Within DFT-PBEsol, a (11-20)-oriented SrLaPt2As2 surface (space group P-3m1, no. 164) (8.6 Å thick film) is found to have a surface energy per unit area of 1.19 J m-2. Within MACE-MPA-0 (machine-learned potential), the (010) surface of Ca6AgGa5 (space group Cmmm) (15.3 Å film) (remark: doubtful: the cells may differ in a second way, such as a distortion that only some of them made, so their differences needn't come from the stated change) is found to have a surface energy per unit area of 0.61 J m-2.